{"compound": "ordered Cs0.25Rb0.75Br2", "space_group": "#8", "method": "r2SCAN+SOC", "CsBr2–RbBr2 mixing energy (C2/m endmembers as reference) [meV atom⁻¹]": 2.791}